formula; case; method; remark; ¹⁷O NMR quadrupolar coupling parameter C_Q [MHz]
amorphous In-Ga-Zn oxide (In:Ga:Zn = 1:4:1); "O atom (bonded to 1 In and 3 Ga; 3.22 Å from the defect) at interstitial H (charge -1; as a hydroxyl; nearest metals Ga at 2.5 Å, Ga at 2.5 Å, Ga at 2.7 Å, Ga at 2.9 Å and Zn at 2.9 Å)"; HSE06 on r²SCAN geometries; "such values missed their lab check; a learned potential made the glass; metals trap two of the electrons, and in HSE06 such forms are almost never as stable as charge +1; includes a lasting rearrangement of the glass"; 3.53